DFT results

formula & case & functional & remark & result \\
\hline
clean TiN(100) & reaction RuO4 → RuO3* + O* at a full inhibitor layer of benzenethiol (bound by PhSH → C6H5S* + ½ H2; 2.8 per nm²), less one molecule per cell,, 1.78 nm² cell, gas at 10 Pa & transition-state theory on rev-vdW-DF2//r²SCAN+rVV10 & not checked against measurements; from a constrained structure, not a true saddle; the inhibitors move aside, over an unknown barrier; with estimated vibrations & log10 of the reaction probability per surface collision at 250 °C 0.0 \\
amorphous Si2N2O with surface coverages of 1.7 nm⁻² for NH2, 3.4 nm⁻² for OH and 3.4 nm⁻² for NH & reaction O-H* + Hf(NEtMe)4 → O-Hf(NEtMe)3* + HNEtMe (Hf(NEtMe)4 = tetrakis(ethylmethylamido)hafnium), 1.18 nm² cell, gas at 10 Pa & transition-state theory on r²SCAN+rVV10 & this method missed its lab check on sticking probabilities; an upper limit; its edge-sharing tetrahedra may be unusually reactive; no saddle was found; one patch of a glass that a learned potential made; the slab has a lower form & log10 of the reaction probability per surface collision at 250 °C 0.0 \\
amorphous Ta2O5 with 4.7 OH per nm² & reaction O-H* + Ru(EtCp)2 → O-Ru(EtCp)* + EtCpH (Ru(EtCp)2 = bis(ethylcyclopentadienyl)ruthenium) at a full inhibitor layer of butanethiol (bound by BuSH + OH* → C4H9S* + H2O; 3.1 per nm²), less one molecule per cell,, 1.27 nm² cell, gas at 10 Pa & transition-state theory on ωB97M-V//r²SCAN+rVV10 & not checked against measurements; no saddle was found; one patch of a glass that a learned potential made; the products lie above the transition state; the slab has a lower form; with estimated vibrations & log10 of the reaction probability per surface collision at 250 °C -9.8 \\
clean tungsten (110) surface & reaction Mo(CO)6 → Mo(CO)5* + CO* at a full inhibitor layer of thiophene (bound by thiophene → C4H4S*; 2.7 per nm²), less one molecule per cell,, 1.48 nm² cell, gas at 10 Pa & transition-state theory on optB88-vdW//r²SCAN+rVV10 & not checked against measurements; an upper limit; with estimated vibrations & log10 of the reaction probability per surface collision at 250 °C 0.0 \\
clean molybdenum (110) surface & reaction Mo(PhEt)2 → C16H19Mo* + H* (by C-H scission; Mo(PhEt)2 = bis(ethylbenzene)molybdenum) at a full inhibitor layer of bis(dimethylamino)dimethylsilane (bound by SiMe2(NMe2)2 → SiC6H17N2* + ½ H2; 2.0 per nm²), less one molecule per cell,, 1.54 nm² cell, gas at 10 Pa & transition-state theory on rev-vdW-DF2//r²SCAN+rVV10 & not checked against measurements; a spectator ligand has slipped on or left its metal; a structure isn't fully relaxed; with estimated vibrations & log10 of the reaction probability per surface collision at 250 °C 0.0 \\
amorphous Si3N4 with 4.3 NH2 and 4.3 NH per nm² & reaction [C6H5S]* + Ru(tmm)(CO)3 → [C6H5S]Ru(tmm)(CO)2* + CO (Ru(tmm)(CO)3 = tricarbonyl(trimethylenemethane)ruthenium) at a full inhibitor layer of benzenethiol (bound by PhSH + NH2* → C6H5S* + NH3; 3.4 per nm²), less one molecule per cell,, 1.16 nm² cell, gas at 10 Pa & transition-state theory on r²SCAN+rVV10 & not checked against measurements; its edge-sharing tetrahedra may be unusually reactive; no saddle was found; one patch of a glass that a learned potential made; the products lie above the transition state; the slab has a lower form; with estimated vibrations & log10 of the reaction probability per surface collision at 250 °C -19.6 \\
clean ruthenium (0001) surface & reaction Ru(dmbd)(CO)3 → Ru(dmbd)(CO)2* + CO* (Ru(dmbd)(CO)3 = tricarbonyl(2,3-dimethylbutadiene)ruthenium), 1.01 nm² cell, gas at 10 Pa & transition-state theory on rev-vdW-DF2//r²SCAN+rVV10 & this method missed its lab check on sticking probabilities; an upper limit; no saddle was found & log10 of the reaction probability per surface collision at 250 °C 0.0 \\
gas-phase silylation Cu(hfac)(vtms) + SiH4 → Cu(SiH3)(vtms) + Hhfac & Hhfac: hexafluoroacetylacetone (enol), hfac: hexafluoroacetylacetonate, vtms: vinyltrimethylsilane, SiC5H12 & transition-state theory with Eckart tunneling on ωB97M-V//ωB97X-D3(BJ) & not checked against measurements & log10 of the fraction of collisions leading to reaction at 100 °C (high-pressure limit) -23.4; log10 of the fraction of collisions leading to reaction at 200 °C (high-pressure limit) -19.2; log10 of the fraction of collisions leading to reaction at 300 °C (high-pressure limit) -16.5; log10 of the fraction of collisions leading to reaction at 400 °C (high-pressure limit) -14.6 \\